DFT results

Compound & Space group & System & Theory & N(E) within ~0.2 eV of E$_F$ [states/eV per atom] \\
\hline
rhombohedral Pd$_2$Se$_3$ & R$\bar{3}$m & 2 GPa & rVV10 & 0.568 \\